Calculated properties

crystal, symmetry, method, remark, net magnetic moment μ [μB/atom]
Ga3SiCN3, P3m1, r2SCAN+rVV10, -, 0.00
Zn2Sn2As3P, "C2, no. 5", r2SCAN+rVV10, -, 0.00
SiAs4S8, F-43m, r2SCAN+rVV10, -, 0.00
Gd16Bi15AlO48, R3, DFT (r2SCAN), the magnetic order is undecided, 0.00
K2Sn3O7, "Pnma, no. 62", DFT (r2SCAN), -, 0.00
Sn8(SCN)7(SeCN)F8, "Cm, no. 8", r2SCAN+rVV10, -, 0.00
Sr3Mg4Si4, "Immm, no. 71", DFT (r2SCAN), -, 0.00
Y5Pt2, "C2/c, no. 15", DFT (r2SCAN), -, 0.00
antifluorite dimagnesium germanide, -, hybrid DFT (HSE06), -, 0.00
bismuth fluoride (BiF3), "Pnma, no. 62", DFT (r2SCAN), -, 0.00
RbAuSe, "Cmcm, no. 63", r2SCAN+rVV10, -, 0.00
ordered Hf0.5Zr0.5Tc, "Fm-3m, no. 225", r2SCAN+rVV10, -, 0.00
KCu2VSe4, "Ama2, no. 40", DFT (r2SCAN), -, 0.00
NdTe2Se, "Cmcm, no. 63", optB86b-vdW, 4f moments left out, 0.00
PbZr2O2, I4/mmm, DFT (PBEsol), -, 0.00
Ca2Ge3O8, "C2/m, no. 12", hybrid DFT (HSE06), -, 0.00